Within GLLB-SC, Si5Ge3 in P-43m (+2.4% biaxial strain in the (111) plane) is found to have a computed bandgap energy of 0.71 eV.

Within GW (G0W0@PBE), rhombohedral BaTiO3 is found to have a computed bandgap energy of 3.91 eV. Experimentally, BaTiO3 (P4mm) has a band gap of 3.3 eV (n-type).

tetragonal Al2 Lu1 O6 Y1 in P4/mmm, no. 123 was studied in HSE06@PBE, where its computed bandgap energy equals 4.78 eV.

Within DFT (PBE), cubic Ba2 Ca1 Ir1 O6 in Fm-3m, no. 225 (+2.4% uniaxial strain along [001]) (remark: not the ground state) is found to have a computed bandgap energy of 0.00 eV.